DFT results

According to WC, BaS<sub>2</sub> in Immm (+3.6% biaxial strain in (010), no Poisson relaxation) has a strain energy E<sub>s</sub> of 21.52 meV per atom and an average in-plane normal stress (+ tensile, − compressive) of 3.004 GPa.

At the PET-MAD-S 1.6 (machine-learned potential) level, Li<sub>2</sub>TlPO<sub>4</sub> in I-42m (-1% [100] uniaxial strain) shows a strain energy E<sub>s</sub> of 0.112 meV per atom and an applied uniaxial stress (σ > 0 for tension) of -0.333 GPa.

At the DFT-r2SCAN level, ScMoN<sub>3</sub> in Ama2 ((100) in-plane biaxial strain of +3%) shows a strain energy E<sub>s</sub> of 12.02 meV per atom and an average in-plane normal stress (+ tensile, − compressive) of 4.336 GPa.

At the DFT-r2SCAN level, AlSb in F-43m ((001) in-plane biaxial strain of -3.6%) shows a strain energy E<sub>s</sub> of 22.75 meV per atom and an average in-plane normal stress (+ tensile, − compressive) of -3.571 GPa.

According to DFT-r2SCAN, pyrite-type PtN<sub>2</sub> ((001) in-plane biaxial strain of +0.8%) has a strain energy E<sub>s</sub> of 3.032 meV per atom and an average in-plane normal stress (+ tensile, − compressive) of 6.368 GPa.

At the CHGNet 0.3.0 (machine-learned potential) level, NbAgCo<sub>3</sub>Ni in R3m (+1.5% biaxial strain in (0001), no Poisson relaxation) shows a strain energy E<sub>s</sub> of 7.783 meV per atom and an average in-plane normal stress (+ tensile, − compressive) of 6.119 GPa.

At the SevenNet-0 (machine-learned potential) level, CoNi<sub>2</sub> in I4/mmm ((001) in-plane biaxial strain of +1%) shows a strain energy E<sub>s</sub> of 1.290 meV per atom and an average in-plane normal stress (+ tensile, − compressive) of 1.860 GPa.

At the DFT-PBEsol level, LaLuV<sub>2</sub>O<sub>8</sub> in I-4m2 ((001) in-plane biaxial strain of +1%) shows a strain energy E<sub>s</sub> of 1.858 meV per atom and an average in-plane normal stress (+ tensile, − compressive) of 2.109 GPa.

According to AM05, In3BN3P in P3m1 (+2% biaxial strain in the (11-20) plane) has a strain energy E<sub>s</sub> of 9.658 meV per atom and an average in-plane normal stress (+ tensile, − compressive) of 5.345 GPa.

At the DFT-PBEsol level, rhombohedral KNbO<sub>3</sub> in R3m (+3% [11-20] uniaxial strain) shows a strain energy E<sub>s</sub> of 4.904 meV per atom and an applied uniaxial stress (σ > 0 for tension) of 4.722 GPa.

At the DFT-PBEsol level, wurtzite ZnSe in P6<sub>3</sub>mc ((11-20) in-plane biaxial strain of +2%) shows a strain energy E<sub>s</sub> of 6.130 meV per atom and an average in-plane normal stress (+ tensile, − compressive) of 2.285 GPa.

At the MACE-MPA-0 (machine-learned potential) level, PbGe<sub>8</sub>Si<sub>3</sub> in P3m1 (+0.75% shear deformation between [1-100] and [11-20]) shows a strain energy E<sub>s</sub> of 0.149 meV per atom and a shear stress of 0.268 GPa.

According to SevenNet-0+D3(BJ) (machine-learned potential), Cs2YbCl4 in I4/mmm (+1.5% biaxial strain in the (001) plane, other dimensions held) has a strain energy E<sub>s</sub> of 2.573 meV per atom and an average in-plane normal stress (+ tensile, − compressive) of 0.767 GPa.

According to rev-vdW-DF2, HfZrS<sub>2</sub>Se<sub>2</sub> in Cm (+2% [010] uniaxial strain) has a strain energy E<sub>s</sub> of 3.275 meV per atom and an applied uniaxial stress (σ > 0 for tension) of 2.259 GPa.

According to rVV10, Sb2Se2Te in R-3m (+3% shear strain between [11-20] and [0001]) has a strain energy E<sub>s</sub> of 2.323 meV per atom and a shear stress of 0.814 GPa.

At the DFT-HSE06 level, HfMoSi2C4 in P3m1 (+2% biaxial strain in the (0001) plane, other dimensions held) shows a strain energy E<sub>s</sub> of 14.22 meV per atom and an average in-plane normal stress (+ tensile, − compressive) of 8.944 GPa.

At the DFT-r2SCAN level, BeSe in P4<sub>2</sub>/mnm (+2% uniaxial deformation along [001], cell otherwise fixed) shows a strain energy E<sub>s</sub> of 3.423 meV per atom and an applied uniaxial stress (σ > 0 for tension) of 3.057 GPa.

According to DFT-PBEsol, Ti<sub>2</sub>Pd<sub>2</sub>GeSi in R3m ((0001) in-plane biaxial strain of +2.4%) has a strain energy E<sub>s</sub> of 16.43 meV per atom and an average in-plane normal stress (+ tensile, − compressive) of 6.389 GPa.

According to PET-OMat-S (machine-learned potential), La<sub>3</sub>AuS<sub>6</sub> in P-1 ((001) in-plane biaxial strain of -1.2%) has a strain energy E<sub>s</sub> of 2.211 meV per atom and an average in-plane normal stress (+ tensile, − compressive) of -1.129 GPa.

At the r2SCAN+D4 level, InGa<sub>2</sub>AlAs<sub>4</sub> in Amm2 (-1% [100] uniaxial strain) shows a strain energy E<sub>s</sub> of 0.816 meV per atom and an applied uniaxial stress (σ > 0 for tension) of -1.104 GPa.

According to GFN1-xTB (tight binding), TiS3 in Cmcm (-1.5% biaxial strain in the (010) plane) (remark: doubtful: it relaxed to a cell whose proportions differ from the given one's by over 8%) has a strain energy E<sub>s</sub> of 4.029 meV per atom and an average in-plane normal stress (+ tensile, − compressive) of -2.720 GPa.

At the SOGGA level, CdAlGaSe<sub>3</sub>Te in P1 (+3% biaxial strain in (100), no Poisson relaxation) shows a strain energy E<sub>s</sub> of 11.61 meV per atom and an average in-plane normal stress (+ tensile, − compressive) of 2.306 GPa.

At the PET-MAD-S 1.6+D3(BJ) (machine-learned potential) level, Al4GaInP2As4 in Cm (+2% (100) biaxial strain) shows a strain energy E<sub>s</sub> of 8.560 meV per atom and an average in-plane normal stress (+ tensile, − compressive) of 2.963 GPa.

According to DFT-HSE06, SnGeSi<sub>4</sub> in P3m1 (-1.6% [0001] uniaxial strain) has a strain energy E<sub>s</sub> of 2.998 meV per atom and an applied uniaxial stress (σ > 0 for tension) of -2.648 GPa.